## LiMoPO [Pmma], on the lattice of LiMnPO
r²SCAN results
average DOS within approximately ±0.4 eV of the Fermi level: 0.572 states/eV per atom

## In2Ga2B2AsSb5 [#25], at a pressure of 4.5 GPa
PBEsol results
average DOS within approximately ±0.4 eV of the Fermi level: 0.073 states/eV per atom